First-principles data

Formula; Symmetry; Case; Functional; Remark; Substitution energy E_sub [eV]
Hf2NbS8Zr; P3m1, no. 156; N_S (site 1 of 8), substitution level 1/24; r2SCAN; doubtful: it includes the strain energy of another functional's geometry; 1.69
AuCu; Pmma; Ga substituting for Au, 1 in 16; PBEsol; -; -0.31
CaSn2; R-3m, no. 166; In_Sn (6-fold site), substitution level 1/16; PBEsol; -; -0.02
Cd2Hg4Se3Te3; Cm, no. 8; In_Hg (next to 2 Se and 2 Te), substitution level 1/12; BEEF-vdW; doubtful; -0.60
Ca2Pd2Sr; P4/mbm, no. 127; Pt_Pd, substitution level 1/12; PBEsol; -; -0.53
ordered Ge0.125Si0.875; I-42m, no. 121; P_Si (site 2 of 3), substitution level 1/28; r2SCAN; -; 0.29
Cd3Zn3SSe5; P3m1; Ga substituting for Cd (site 3 of 3), 1 in 9; r2SCAN; -; 1.09
C2Ti3Zn MAX phase; -; Hf_Ti (3-fold site), substitution level 1/24; r2SCAN; -; 0.14
CaIn4Rh; Pmma, no. 51; Sn_In (next to 2 Ca, 8 In and 2 Rh), substitution level 1/16; PBEsol; doubtful; -0.04
Ba3O9Ru2Zr; P63/mmc, no. 194; Sn_Ru, substitution level 1/4; LDA; doubtful: it includes the strain energy of another functional's geometry; -1.00
Al2Mg3Pd4; P-3m1, no. 164; Cd_Pd (8-fold site), substitution level 1/16; r2SCAN; doubtful; 1.82
Co7Ge6Ti4; Im-3m, no. 229; Hf_Ti, substitution level 1/8; PBEsol; -; -0.23
F8OW2; C2/m, no. 12; Ta_W, substitution level 1/6; r2SCAN-L; doubtful: it includes the strain energy of another functional's geometry; -3.65
Ir2AuZn3; P4/mmm; Mg substituting for Zn (next to 4 Au, 4 Ir and 6 Zn), 1 in 12; r2SCAN; -; -0.54
chalcostibite copper antimony disulphide; Pnma, no. 62; Ag_Sb, substitution level 1/8; r2SCAN; -; 0.93
Fe4NbTi; F-43m, no. 216; Cu_Fe, substitution level 1/16; LDA; doubtful: it includes the strain energy of another functional's geometry; 0.39